First-principles data

r2SCAN shifted to the HSE06 gap gives Gd2O2Se (space group P-3m1) a long-wavelength refractive index of 2.27, a high-frequency relative permittivity of 5.14, a refractive index at 589 nm of 2.34, a Δn (long-wavelength limit) of 0.042, a birefringence at a wavelength of 589 nm of 0.045 and a V$_d$ of 23.

r2SCAN+rVV10 predicts that Fe$_2$VS$_3$ (space group P2$_1$/m) has a shear modulus μ of 22.9 GPa, a Young's modulus of elasticity of 56.8 GPa, a negative ratio of transverse to axial strain of 0.24, a theoretical density of 4.04 g cm⁻³, a bulk modulus of 28.0 GPa and a universal elastic anisotropy (A$_U$) of 5.0.

r2SCAN meta-GGA predicts that Mg$_2$Ag$_2$Ga$_3$ (space group C2/m) has a stiffness coefficient c$_{11}$ of 104 GPa, a stiffness coefficient c$_{12}$ of 34.2 GPa, a stiffness coefficient c$_{13}$ of 61.6 GPa, a stiffness coefficient c$_{22}$ of 126 GPa, a stiffness coefficient c$_{23}$ of 62.7 GPa and a stiffness coefficient c$_{33}$ of 94.5 GPa.

r2SCAN meta-GGA predicts that Rb$_3$Sr$_3$IO$_8$ (space group R$\bar{3}$m) has a ΔE$_{hull}$ of 49 meV/atom, an atomization energy per atom of 4.00 eV/atom, a theoretical density of 4.30 g cm⁻³ and a ΔH$_f$ (incl. SOC) of -1.890 eV/atom.